Calculated properties

Nb2Sc4Ge3C3 (C2/c, No. 15) by r2SCAN -> average Sc Bader charge 1.62 e, average Nb Bader charge 1.44 e, average Ge Bader charge -1.08 e, average C Bader charge -2.04 e
Sc2Pd3In2 (R-3m) by r2SCAN -> width of the hyperbolic region 0.00 eV, average interband dielectric loss factor ε″ over the 800–2500 nm band 33
BaBO3H (P21/c, No. 14) by r2SCAN -> calculated energy band gap 4.64 eV
Pd2LiS3 (R-3m, No. 166) by r²SCAN + spin-orbit coupling -> hole-band spin splitting 0.00 meV, spin-splitting coefficient αVB 0.00 eV Å, energy separation of the spin-split conduction bands 0.00 meV, conduction-band spin-splitting coefficient α 0.00 eV Å